We ran PET-OMat-S (machine-learned potential) on a substitutional In impurity at the Ge site (site 2 of 2) in HfGe₃O₈ [C2/m] (1 of 9 replaced) and found that its substitution energy is 1.85 eV.
We ran SCAN on a substitutional vanadium impurity at the Ti site in ScTiSi [P4/nmm] (1 of 8 replaced) (remark: doubtful: it includes the strain energy of another functional's geometry) and found that its substitution energy is 0.14 eV.